GaEt3 adsorbed on TiN(111), with a full layer of NH in the places of the next N, undissociated, 1.08 molecules/nm² / r2SCAN+rVV10 (remark: an idealized termination) / d_min(Ga_ads···H_surf), nonbonded 2.83 angstrom
La2Si2O7 with an amorphous structure, reaction La-O + HF → La-F + H-O of one molecule with one La-O bond, for one 2.45 Å bond chosen as representative, with 7 O around the La under attack and 1 Si plus 2 La around the leaving O, at 97° and 145° to the bond / r2SCAN+rVV10 (remark: this method missed its lab check on reaction energies; a learned potential made the glass; other bonds change too; the search is unsure in glasses with a metal; the molecule falls apart with no barrier) / ΔG of reaction at 25 °C, 1 bar per gas -0.31 eV / ΔG of reaction at 400 °C, 1 bar per gas 0.27 eV / ΔG of reaction at 900 °C, 1 bar per gas 1.03 eV
initially bare Ge(100), with buckled dimers (p(2×2)), after adsorbing 1.6 Br per nm², 1.28 nm² cell / rev-vdW-DF2//r2SCAN+rVV10 (remark: r2SCAN+rVV10 missed its lab check on level shifts) / shift of the vacuum level from the unmodified surface, relative to the potential deep in the slab 0.47 eV
gas-phase dissociation SnMeCl2⁻ → SnMeCl⁻ + Cl / ωB97M-V//ωB97X-D3(BJ) (remark: not checked against measurements) / ΔE_diss(0 K) 4.47 eV